Simulation summary

At the DFT (r2SCAN) level, ScCo3B2 (P6/mmm, hexagonal) shows a volume dependence of the magnetic moment, ∂ln m/∂ln V of 3.17 and a B of 225 GPa.

At the DFT (r2SCAN) level, Fe15Ni (Pm-3m, cubic) shows a volume dependence of the magnetic moment, ∂ln m/∂ln V of 0.37 and a B of 199 GPa.